First-principles data

V3Mn [R-3m] / r²SCAN / σ_abs/V for a small spherical nanoparticle in water at λ = 400–700 nm: 9.6 μm²/μm³ / σ_abs/V for a small spherical nanoparticle in water at λ = 700–1350 nm: 3.2 μm²/μm³